Simulation summary

When [Co(H2O)6]²⁺ + C5H7NO4²⁻ = [Co(C5H7NO4)(H2O)3] + 3 H2O (aqueous) (ligand, in any protonation state: L-glutamate) is calculated with LC-ωPBE-D3(BJ)/SMD//B3LYP-D4 with no outer waters (remark: the same calculation in ωB97M-V/SMD missed its lab check; the method's mean absolute error on like measurements is 10.4 log units), the log10 of the binding constant at 25 °C is 22.3.